Computed values

compound & system & method & remark & bond length O-C [Å] & bond length O-Zr (to the surface) [Å] & height above the adsorbate-free surface's top heavy atom [Å] \\
\hline
clean (001)-oriented monoclinic ZrO$_2$ surface & O atom (in CH3O; bonded to C, and to 2 Zr of the surface) of reacted MeOH (split into CH3O (on Zr) and H (on O)), at a coverage of 0.93/nm² & r²SCAN+rVV10 & the surface is metastable, as it has a lower form; other products may be lower & 1.42 & 2.17 & 0.4 \\